Computed values

gate stack of 2 nm HfO2 on 1.3 nm SiO2 with isolated Zr dopants in the HfO2 by PBEsol → equivalent oxide thickness 1.75 nm